formula; symmetry; system; functional; remark; result
4H-SiC; No. 186; substitutional F impurity at the C site paired with a substitutional vanadium impurity at the Si site, 4H polytype, charge +1, spin 3/2, on the hexagonal site of C and the quasi-cubic site of Si, about C1 symmetry, nucleus: F with 2 Si at 1.91 Å and 1 V at 2.05 Å, part of the defect, 2.05 Å from the atom with the most spin; r2SCAN on HSE06 geometries; "this charge is never the stable one; a state with opposed spins is lower; the ground state is unsure; in a test radical the isotropic part was over 25% off the all-electron value"; "isotropic ¹⁹F hyperfine coupling a 330 MHz; axial ¹⁹F hyperfine coupling b (A∥ = a + 2b) 26.8 MHz"
interstitial F in amorphous In-Ga oxide (In:Ga = 1:2); -; -; DD-PBE0; "a learned potential made the glass; not checked against measurements; a lower hop is often missed; one hop doesn't show how mobile it is"; standard deviation over sites of the lowest single-hop barrier (charge -1, F moves to another place) 0.40 eV
amorphous In2O3 (a-In2O3); -; "O atom (bonded to 3 In; 2.73 Å from the defect) at interstitial H (charge -1; as a hydroxyl; nearest metals In at 2.4 Å, In at 2.5 Å, In at 2.7 Å, In at 2.9 Å and In at 2.9 Å)"; r²SCAN; "not checked against measurements; a learned potential made the glass; it may ionize in a larger cell; metals trap two of the electrons, and in HSE06 such forms are almost never as stable as charge +1; includes a lasting rearrangement of the glass; without the cell's charged background, about 0.2 eV higher per unit of positive charge; with the core hole its sign may differ"; "initial-state O 1s binding-energy shift (relative to its element's mean in the defect-free film) -0.46 eV; initial-state O 1s binding-energy shift (relative to the same atom without the defect) -0.36 eV"
cubic BAs; -; antisite As on the B sublattice paired with a B monovacancy, global-minimum configuration found for each charge state; DD-r2SCAN; "the spin is unsure; not checked against measurements"; "transition level above valence band (+1/0) 0.31 eV; pressure coefficient of the transition level's height above the valence band (+1/0) -9 meV/GPa; pressure coefficient of the transition level's depth below the conduction band (+1/0) 2 meV/GPa"
interstitial O near the interface of amorphous Al2O3 on amorphous SiO2; -; 5.6 Å into the amorphous SiO2 from interface 1, bonded to 1 O + 1 Si at charge +1, bonded to 2 Si at charge -2; HSE06; "one site in one model; a metastable level; not converged with the cell's size; this method missed its lab check"; "transition level above valence band of amorphous SiO2 (-1/-2) 3.52 eV; transition level below conduction band of amorphous SiO2 (-1/-2) 3.95 eV"
MoO2Br2* → MoOBr2* + O* on Mo(321) precovered with 7.2 CH3/nm²; -; slab area 1.11 × 10⁻¹⁴ cm² per cell; r2SCAN+rVV10//rev-vdW-DF2; "the same calculation in rev-vdW-DF2 missed its lab check on clean surfaces' barriers; the barrier may be too high, as the path starts above the reactants' lowest state; the layer rearranges into a higher form than its reference, and a lower one may exist; the search may have missed a lower arrangement of the layer"; "energy of the transition state relative to the gas-phase reactant -3.26 eV; energy of the transition state less that on the clean surface, both relative to the gas 3.70 eV"
Rh(CH2CHCH2)3 on CH2CHCH2-precovered Rh(211) (2.2 CH2CHCH2/nm²); -; slab area 1.78 × 10⁻¹⁴ cm² per cell; optB88-vdW//rev-vdW-DF2; "the same calculation in rev-vdW-DF2 missed its lab check on clean surfaces; an adsorbed state may be short-lived; it may split as it lands"; change in adsorption energy from the clean surface (positive if weaker) 2.13 eV
F⁻(aq) with NH4⁺(aq) cleaving the Si-Si bond of SiH2-Si on an edge of a ten-atom silicon cluster capped with H modelling a (100) surface; -; 1 M pre-complexed etchant, +3 explicit H2O, associative route; PBE0-D3(BJ)/SMD//B3LYP-D4; this method missed its lab check; "Gibbs energy barrier at 25 °C (largest rise from the reactants or any minimum reached first) 104.5 kJ/mol; log10 of the Eyring rate per bond in s⁻¹ (25 °C, 1 mol/L of preassociated etchant) -5.5"
Hf0.5Zr0.5O2 on Si(001) with an interfacial SiO2 layer; -; "Si atom (bonded to 4 O at 1.60 to 1.68 Å; 4.1 Å from the defect's centre; 0.9 Å into the amorphous SiO2 from the SiO2/Hf0.5Zr0.5O2 interface nearest the channel's lower face) at interstitial H (charge +1; 1.2 Å into the amorphous SiO2 from the SiO2/Hf0.5Zr0.5O2 interface nearest the channel's lower face) in a stack"; PBEsol ΔSCF on HSE06 geometries; "atoms' shifts narrowly missed their lab check; one small model of the interface; a final state kept from drawing electrons into an empty level; the frozen core made Si's shifts 12% too large in test molecules"; "core-level Si 2p binding-energy shift (relative to the same atom without the defect) 0.23 eV; initial-state part of the Si 2p shift (relative to the same atom without the defect) 0.23 eV; final-state (screening) part of the Si 2p shift (relative to the same atom without the defect) 0.00 eV"
HCOOH* → CHOH* + O* step on the (10-15) facet of Ru precovered with 1.2 DMBD per nm²; -; 1.69 nm² cell, dmbd: 2,3-dimethylbutadiene; optB88-vdW//rev-vdW-DF2; "the same calculation in rev-vdW-DF2 missed its lab check on clean surfaces' barriers; any barrier to entering the layer is left out"; energy of the transition state relative to the gas-phase reactant -0.61 eV
gas-phase formation of HfH2I2 and AlH2I from HfHI3 and AlH3 via ligand exchange; -; -; PW6B95-D3(BJ)//ωB97X-D3(BJ); not checked against measurements; reaction enthalpy at 298 K 50.1 kJ/mol
Al6Re; No. 63; interstitial N atom paired with an Al monovacancy, vacancy on the 8g Al site, in a hole beside the vacant site; r²SCAN; not checked against measurements; "formation energy relative to that of N's most stable site (extreme Al-rich limit, where a native defect costs no energy) 2.37 eV; formation energy relative to that of N's most stable site (extreme Re-rich limit, where a native defect costs no energy) 1.86 eV; formation energy relative to that of N's most stable site (chemical potentials midway between their two extremes) 2.08 eV"